Cu5Ge in R32, +0.8% biaxial strain in the (0001) plane; DFT-LDA; density of states within about 0.2 eV of the Fermi level: 0.279 states/eV per atom; energy relative to the unstrained cell: 1.465 meV/atom; mean in-plane stress, positive in tension: 2.240 GPa
Lu2O2Te in P-3m1; MACE-MPA-0 (machine-learned potential) (remark: without LO-TO splitting); highest zone-center phonon: 389 cm⁻¹
Zn3V2O8 in P-1, external pressure of 15 GPa; MACE-MPA-0 (machine-learned potential); volume: 10.5 Å³ per atom
FrRbTiCl6 in F-43m; PET-MAD-S 1.6 (machine-learned potential); shear modulus (Hill average): 8.73 GPa; Young's modulus (Hill average): 22.37 GPa; elastic constant C11: 26.61 GPa; elastic constant C12: 12.38 GPa; elastic constant C44: 10.00 GPa; Poisson's ratio (Hill average): 0.282
Mn2RhB2 in Cmmm; GGA-PBEsol; lowest optical phonon at the zone centre (negative if imaginary): 137.9 cm⁻¹
ZnAlBO4 in I-4, -1.6% biaxial strain in the (001) plane; HSE06+BSE; binding energy of the lowest direct exciton: 0.601 eV; energy of the lowest bright exciton: 5.924 eV; refractive index at 589 nm with excitons: 1.773
KIrTe2 in P-3m1; PBEsol+SOC; hole mass (harmonic mean over directions): 0.530 m_e
WO3 in P-421m, (001) biaxial strain, ε = -1.5%; B3LYP; calculated band gap: 2.53 eV; vs experiment: unstrained WO3 (P21/c): band gap 2.6 eV
PtSe2 in R-3m, external pressure of 1 GPa; v2-sregTM; calculated smallest direct gap: 0.758 eV
Sr3BeN2O in P4/mmm; AFQMC; cohesive energy: 4.522 eV/atom
V10CuAg in C2/m; rMS-RPBEl; density of states within about 0.4 eV of the Fermi level: 1.071 states/eV per atom
In3Al3N2As4 in P3m1; GGA-PBEsol (remark: without LO-TO splitting); highest zone-center phonon: 696 cm⁻¹